Compound	Symmetry	Case	Theory	Remark	Result
Fe-doped polar orthorhombic Hf0.5Zr0.5O2 (Pca2₁) with Fe on 18.8% of cation sites and charge-compensating vacancies on 4.69% of O sites	-	σ = 0, single SQS configuration, Hf13Zr13Fe6O61	r²SCAN+rVV10	an electronic state is unsure	average transverse effective charge Z*T of Fe 3.59 e; average transverse effective charge Z*T of Hf 5.29 e; average transverse effective charge Z*T of Zr 5.33 e; average transverse effective charge Z*T of O -2.62 e
Sc/Nb co-doped tetragonal ZrO2 (P42/nmc) with 12.5% Sc and 12.5% Nb on the cation sites	-	σ = 0, single SQS configuration, Zr24Sc4Nb4O64	r²SCAN+rVV10	not checked against measurements	Hill bulk modulus, BH 156 GPa; polycrystalline shear modulus in the Hill approximation 52 GPa
a-SiO2 (4.1 OH/nm²)	-	band of the antisymmetric C-H stretch of CH3 bonded to C (2 modes per cell) at the reacting site after the step O-H* + Si(nPr)Cl3 → O-Si(nPr)Cl2* + HCl, cell area 1.5 nm²	r²SCAN+rVV10	such values missed their lab check in r2SCAN+rVV10; one small patch, and a learned potential made the glass; the product may have lower forms	intensity-weighted average harmonic wavenumber 3098 1/cm; Morse estimate of the anharmonic vibrational wave number 2969 1/cm; harmonic freq. (deuterated, H → D) 2295 1/cm
hydrogen abstraction by the Si-terminated CoSi2(111) surface (SiH2N(C(CH3)(NCH(CH3)2))(CH(CH3)2)* → SiHN(C(CH3)(NCH(CH3)2))(CH(CH3)2)* + H*)	-	-	RPBE//rev-vdW-DF2	not checked against measurements	reaction energy relative to isolated adsorbed species, without coadsorbate interactions -0.12 eV
ZrO2	P42/nmc	interstitial K	DD-RSH-CAM	a lower state may be missing; the carriers may be the host's own; this method missed its lab check on levels	emission FWHM at 300 K for hole capture in charge state 0 0.47 eV
Ti(NH)F4(ad) → Ti(HF)NF3(ad) on TiN(100) (N/Ti-terminated)	-	-	harmonic transition-state theory on optB88-vdW//rev-vdW-DF2	the same calculation in rev-vdW-DF2 missed its lab check on barriers	log10(kf/s⁻¹) at 200 °C -7.0; log10(kf/s⁻¹) at 300 °C -3.4; log10(kf/s⁻¹) at 400 °C -1.0; common logarithm of the rate constant of the back reaction in s⁻¹ at 300 °C 11.3
amorphous In-Ga oxide (In:Ga = 2:1)	-	O atom (bonded to 2 In and 1 Ga; 3.59 Å from the defect) at interstitial H (charge -1; as H on metal; nearest metals In at 1.9 Å, Ga at 2.4 Å, In at 2.6 Å, Ga at 2.9 Å and In at 3.0 Å)	r²SCAN	not checked against measurements; a learned potential made the glass; usually not the lowest form at this charge; without the cell's charged background, about 0.2 eV higher per unit of positive charge; with the core hole its sign may differ	initial-state O 1s core-level shift (CLS) from the mean O binding energy in the defect-free film 0.05 eV; initial-state chemical shift of the O 1s XPS binding energy from the same atom's defect-free value -0.01 eV
gaseous AlCl(OSiMe3)	-	name: chloro(trimethylsiloxo)aluminium	ωB97X-D3(BJ)	-	zero-point energy 3.205 eV
gas-phase dissociative electron attachment e⁻ + Hdmpd → dmpd + H⁻	-	parent molecule: 2,4-dimethyl-1,3-pentadiene, dmpd: 2,4-dimethylpentadienyl radical	ωB97M-V//ωB97X-D3(BJ)	not checked against measurements	thermochemical threshold at 0 K 2.80 eV
a-InGaZnO4 (cooling rate 270 K/ps)	-	O atom (bonded to 1 In, 1 Ga and 1 Zn; to 2 In, 1 Ga and 1 Zn without the defect; 3.99 Å from the defect) at an O vacancy holding two H (charge +2; as one H on metal and a hydroxyl; the missing O was bonded to 2 Ga and 1 Zn; nearest metals Ga at 1.8 Å, Zn at 1.9 Å, Ga at 2.4 Å, In at 2.8 Å and Zn at 3.6 Å)	r²SCAN	not checked against measurements; a learned potential made the glass; includes a lasting rearrangement of the glass; without the cell's charged background, about 0.2 eV higher per unit of positive charge; with the core hole its sign may differ	initial-state O 1s core-level shift (CLS) from the mean O binding energy in the defect-free film -0.06 eV; initial-state chemical shift of the O 1s XPS binding energy from the same atom's defect-free value -0.16 eV
gas-phase reaction e + Se(SH) → SH⁺ + Se + 2e	-	-	B2GP-PLYP-D3(BJ)//ωB97X-D3(BJ)	not checked against measurements	thermochemical threshold at 0 K 12.92 eV
product complex of the gas-phase reaction Ru(EtCp)(dmpd) + SiH(NH2)3 → RuH(dmpd) + Si(NH2)3(cyclo[C(CH2CH3)CHCHCHCH])	-	singlet; second reactant: a molecular model of a hydride on nitride; surface modeled: silicon nitride; dmpd: 2,4-dimethylpentadienyl	ωB97X-D3(BJ)	-	Si-C bond distance (bond that forms during the reaction) 1.87 Å; Si–C Mayer BO (bond made in the reaction) 0.95
wurtzite Al0.67Sc0.33N with As on 4.17% of the anion sites	-	stress-free, one quasi-random Al32Sc16N46As2 cell	r²SCAN+rVV10	-	low-frequency dielectric constant for E ⊥ c, clamped cell 10.00; static dielectric constant along c at fixed strain 12.85
(CH3)3CNH2 ligand loss from Mo((CH3)3CNH2)(NH)* to give Mo(NH)* and (CH3)3CNH2* on the Mo/N-terminated β-Mo2N(001) surface	-	-	rev-vdW-DF2	this method puts whole depositions too far uphill; the program warned about an electronic state	reaction energy relative to isolated adsorbed species, without coadsorbate interactions 0.21 eV
tetragonal Y2MgCu2	P4/mbm	structure optimized with r2SCAN	r²SCAN + Boltzmann transport with a constant mean free path	not checked against measurements	orbital magnetoresistance with the field perpendicular to the current (three-axis average, field × mean free path = 100 T nm) 2.5 %; orbital magnetoresistance with the field perpendicular to the current (three-axis average, field × mean free path = 1000 T nm) 45 %; orbital Δρ/ρ (B ∥ I, three-axis average, Bℓ = 100 T nm) 1.2 %; orbital Δρ/ρ (B ∥ I, three-axis average, Bℓ = 1000 T nm) 16 %
isolated system of one neutral antimony atom and one neutral tungsten atom	-	lowest electronic state found, relative to the separated-atom limit	scalar-relativistic LDA	not checked against measurements	interaction energy at a separation of 0.9 Å 451.9 eV; interaction energy at a separation of 1 Å 285.8 eV
α-molybdenum ditelluride	-	C at an interstitial site	HSE06	a lower state may be missing; a charge may not be stable; this method missed its lab check on levels	free-to-bound emission linewidth at 300 K (electron capture in charge state +1) 0.33 eV
wurtzite ZnO	P63mc	Ni on Zn's site, charge +1, 3 unpaired electrons, no free-carrier scattering, 1e20 defects/cm³	HSE06 (partly with r²SCAN force constants) + T-matrix and Boltzmann transport	the same calculation in r2SCAN missed its lab check on dopants that give free carriers; leaves out scattering by the defect's spin or reorientation	average phonon-defect scattering rate at 1.5 THz due to the mass difference only 0.0089 ns⁻¹; average phonon-defect scattering rate at 2 THz due to the mass difference only 0.031 ns⁻¹; average phonon-defect scattering rate at 3 THz due to the mass difference only 0.40 ns⁻¹; average phonon-defect scattering rate at 4 THz due to the mass difference only 0.88 ns⁻¹
gaseous GeO(OH)2⁻	-	doublet, anion of: dihydroxooxogermanium	ωB97X-D3(BJ)	-	Ge partial atomic charge (Hirshfeld) 0.20 e; Hirshfeld charge of the lone O atom attached to the central Ge atom -0.60 e; lowest net charge (Hirshfeld) on an individual hydroxido ligand -0.30 e; maximum OH ligand charge (Hirshfeld) -0.29 e; Hirshfeld atomic spin population of germanium 0.56; spin population (Hirshfeld) of the terminal oxygen attached to the central germanium 0.26
HN(CH3)2 adsorbate on Al-terminated γ-TiAl (110)	-	-	rev-vdW-DF2	this method missed its lab check on binding energies	G_ads (harmonic), 10 Pa, 200 °C 0.14 eV; G_ads (harmonic), 10 Pa, 300 °C 0.39 eV; G_ads (harmonic), 10 Pa, 400 °C 0.64 eV
Si0.5Ge0.5(100)(2×1) at 1 ML Cl coverage (one Cl on each dimer atom)	-	reaction Cl* + Ge2H6 → H* + GeH2(GeH3)Cl, at a gas pressure of 10 Pa, in a 1.22 nm² simulation cell	transition-state theory on rev-vdW-DF2//r²SCAN+rVV10	this method missed its lab check on sticking probabilities; a lower path may exist; a lower, reacted state exists; one random arrangement of the alloy	base-10 logarithm of the per-site net rate in s⁻¹ at 150 °C, assuming no competing reactions -12.8; base-10 logarithm of the per-site net rate in s⁻¹ at 250 °C, assuming no competing reactions -10.3; base-10 logarithm of the per-site net rate in s⁻¹ at 350 °C, assuming no competing reactions -8.6; base-10 logarithm of the per-site net rate in s⁻¹ at 450 °C, assuming no competing reactions -7.3
amorphous SiBCN with 8 at.% H (Si28B24N54C8H10 model)	-	reaction Si-N + NH3 → Si-NH2 + H-N of one molecule with one Si-N bond, attack at Si bearing 3 N and 1 C, one 1.67 Å bond chosen as representative, leaving N attached to 3 Si with its other bonds 124° and 140° from it	r²SCAN+rVV10	the glass is a bond-switching model; this glass's gap and easiest reactions may be those of defects	ΔE_ZPE (free gas + empty glass → pre-reactive complex) 0.22 eV
hydrogenated amorphous silicon carbide (SiC:H) with 42% H (modelled as Si40C44H60)	-	one Kr atom, at one cell's bottleneck, centred 1.64 Å from the nearest atom of the undisturbed glass, closest contact Kr to H 2.08 Å	PBE0-D3(BJ) on r²SCAN+rVV10 geometries	not checked against measurements; the glass is a bond-switching model	permeation activation energy EP (maximum along the most favorable pathway through the glass, measured from the free gas) 1.74 eV; activation energy for diffusion, from the most stable site to the top of the easiest path through the glass 1.59 eV
iridium	-	vacancy-assisted diffusion of substitutional Ti on Ir sites, path: the lowest for long-range travel	PBEsol	a rival form or path lies close; this method missed its lab check	activation energy for migration under hydrostatic strain, volume change -1.5% 2.867 eV; activation energy for migration under hydrostatic strain, volume change +1.5% 2.631 eV; minimum hopping barrier among orientations at ε_biaxial = -2% in the (111) plane 2.860 eV; minimum hopping barrier among orientations at ε_biaxial = +2% in the (111) plane 2.439 eV; migration energy at -1% strain under uniaxial stress along [100], most favorable orientation 2.679 eV; migration energy at +1% strain under uniaxial stress along [100], most favorable orientation 2.570 eV
P-doped amorphous SiO2 (PSG) with eight Si atoms for every P atom (simulation cell Si32P4O74)	-	one Ne atom, lowest-energy interstitial site of one cell, centre 2.96 Å from the nearest pristine host atom, shortest contact with the host Ne···O 2.97 Å, static configuration	r²SCAN+rVV10	the glass is a bond-switching model	largest harmonic wavenumber of the guest species with the host immobilized 90 1/cm; ω_harm of the guest (2nd highest mode, fixed host) 70 1/cm; harmonic vibrational frequency of the guest's 3rd highest mode with the glass atoms frozen 50 1/cm
sphalerite-structure GaN:(Ca,Hf) with 4.17 at.% Ca and 4.17 at.% Hf relative to all cations	-	σ = 0, single SQS configuration, Ga44Ca2Hf2N48	LDA	not checked against measurements	relative energy with respect to the wurtzite phase 30.1 meV per formula unit
clean Ru(0001)	-	N atom (in C8H20N2Si; bonded to H, C and Si) of reacted SiH2(NHtBu)2 (split into C8H21N2Si (on Ru) and H (on Ru)), surface concentration Γ = 0.63 nm⁻²	r²SCAN ΔSCF on r²SCAN+rVV10 geometries	its lab check passed, but had no case like this; other products may be lower	N 1s core-electron binding energy (CEBE) from EF on a scale anchored to one measured line 397.85 eV
gas-phase reaction Al(N(CH3)2)2Br → Al(N(CH3)2)Br + N(CH3)2	-	-	a collision-limit estimate on r²SCAN-D4//PBE0-D3(BJ) with Lindemann falloff	not checked against measurements	log10 of the upper-bound first-order rate constant (s⁻¹) at 300 °C under 100 Pa of N2 -11.4
amorphous 1:1:2 indium-gallium-zinc oxide	-	Zn atom (with a share of the trapped electrons; neighbours O at 1.94, 1.96 and 2.16 Å; nearest metal Zn at 2.53 Å; 2.77 Å from the defect) at interstitial H (charge -1; as a hydroxyl; nearest metals Ga at 2.5 Å, Zn at 2.8 Å, In at 2.9 Å, Ga at 3.0 Å and Zn at 3.3 Å)	r²SCAN	not checked against measurements; a learned potential made the glass; metals trap two of the electrons, and in HSE06 such forms are almost never as stable as charge +1; includes a lasting rearrangement of the glass; without the cell's charged background, about 0.2 eV higher per unit of positive charge; with the core hole its sign may differ	initial-state Zn 1s core-level shift (CLS) from the mean Zn binding energy in the defect-free film 1.08 eV; initial-state chemical shift of the Zn 1s XPS binding energy from the same atom's defect-free value 1.38 eV
bare Mo(110)	-	tetrakis(dimethylamido)hafnium adsorbed on a full inhibitor layer of bis(dimethylamino)dimethylsilane (bound by SiMe2(NMe2)2 → SiC6H17N2* + ½ H2; 2.0 per nm²), less one molecule per cell,, 1.54 nm² cell	r²SCAN+rVV10	not checked against measurements; the inhibitors move aside, over an unknown barrier	E_ads of the molecule (negative = bound) -1.43 eV
monoclinic HfO2	P21/c	interstitial Ir, charge -1, atom: O with 1 Ir at 2.00 Å and 3 Hf at 2.13 to 2.21 Å, 2.0 Å from the defect	r²SCAN ΔSCF	such values missed their lab check	O 1s XPS chemical shift vs. the equivalent site in the defect-free crystal 0.52 eV; ΔEB(O 1s) relative to the perfect-crystal O site average 0.28 eV; O 1s BE shift due to initial-state effects, relative to the same lattice site in the pristine bulk 0.75 eV; final-state contribution to the O 1s core-level shift relative to the same site in the perfect crystal -0.23 eV
CaF2	Fm-3m	S on F's site	HSE06	an unsure finite-size correction; the carriers may be the host's own; a charge may not be stable; the host's gap may be too narrow; not checked against measurements	(+5/+3) defect level above the top of the valence band 1.19 eV; (+5/+3) defect level below the bottom of the conduction band 8.26 eV